rutile tin(IV) oxide (space group P42/mnm), gallium atom occupying a tin lattice site neighboring a niobium atom occupying a tin lattice site, q = 0 by DFT-r2SCAN (remark: such values missed their lab check, which had only other elements) → initial-state shift in Sn 3d core-electron binding energy (ΔCEBE) from its perfect-crystal value, for a single atom 4.7 Å from the defect center -0.13 eV, initial-state shift in Sn 3d core-electron binding energy (ΔCEBE) from its perfect-crystal value, for a single atom 4.9 Å from the defect center 0.11 eV